## vacant O site near the amorphous Al2O3/monolayer WSe2 interface, distance to interface 1 = 4.1 Å, in a-Al2O3, Al coordination number 4
HSE06+D3(BJ) results
remark: one site in one model; one charge is only metastable; the glass itself may hold the carrier; includes a wider rearrangement of the stack; not converged with the cell's size; an unsure charge correction; a lower structure may be missing; this method missed its lab check; includes rebonding
vertical level above valence band of monolayer WSe2 (charge +1 to +2): 0.14 eV
relaxation energy after the vertical transition (charge +1 to +2): 2.53 eV
mass-weighted displacement ΔQ between the charge states (+2/+1): 5.1 amu^½ Å

## tungsten on the hafnium site near the a-HfO2/1L-WSe2 interface, distance to interface 1 = 2.7 Å, in a-HfO2, O coordination number 7
HSE06+D3(BJ) results
remark: one site in one model; this method missed its lab check
vertical level above valence band of monolayer WSe2 (charge 0 to +1): 0.33 eV
relaxation energy after the vertical transition (charge 0 to +1): 1.06 eV
mass-weighted displacement ΔQ between the charge states (+1/0): 3.8 amu^½ Å